DFT results

With LAK on r²SCAN geometries, we obtain for an In atom (neighbours O at 2.08, 2.09, 2.14, 2.25, 2.30 and 2.47 Å; nearest metal Zn at 3.19 Å; 5.2 Å from the defect) at an O vacancy (charge +1; the missing O was bonded to 2 In, 1 Ga and 1 Zn; nearest metals Ga at 1.7 Å, In at 2.4 Å, Zn at 2.6 Å, In at 2.8 Å and Zn at 3.2 Å) in InGaZnO4 (amorphous) (remark: not checked against measurements; a learned potential made the glass; the isotropic part lacks core polarization; this form is never the stable one in HSE06) a ¹¹⁵In isotropic hyperfine coupling constant of 49.1 MHz, a ¹¹⁵In A-tensor principal value (smallest by absolute value) of 47.7 MHz, an A_mid(¹¹⁵In) (hyperfine principal value of intermediate magnitude) of 47.8 MHz and a principal value of A(¹¹⁵In) with the largest magnitude of 51.8 MHz.